First-principles data

Task: estimate the rev-vdW-DF2 result for SiCl2N(CH3)2(ads) → N(CH3)2(ads) + SiCl2(ads) on ScSi(010) (Sc/Si termination, cell axes c < a < b) (remark: further bonds break past the saddle).
Answer: N-Si distance in the transition state (breaking bond) 2.75 Å, magnitude of the transition state's imaginary frequency (rigid slab) 99 cm-1, net Bader charge on the adsorbate in the transition state -1.35 e and zero-point correction to the forward barrier -0.07 eV